Computed values

Calculations on Si5C3Sn2 (space group Imm2) with PBEsol yield a density of states within about 0.4 eV of the Fermi energy of 0.302 states/eV per atom.